DFT results

We ran r2SCAN+rVV10 on rescaled rev-vdW-DF2 geometries on a layer of atomic F on the Si-terminated C49-TiSi2(021) surface (axes a < c < b, 4.9 F atoms/nm²) (remark: the same calculation in rev-vdW-DF2 missed its lab check on pure metals; the real surface would probably be partly covered by its own adatoms) and found that its integral adsorption energy per F atom relative to gaseous HF − ½ H2, negative if exothermic is -1.41 eV. When atomic F adsorbed as a layer on the Si-terminated (110) face of Mo3Si (θ_F = 10.3 atoms/nm²) is calculated with BEEF-vdW on rescaled rev-vdW-DF2 geometries (remark: the same calculation in rev-vdW-DF2 missed its lab check on pure metals; metastable, as a structure with another adatom moved lies lower), the integral adsorption energy per F atom relative to gaseous HF − ½ H2, negative if exothermic is -0.93 eV.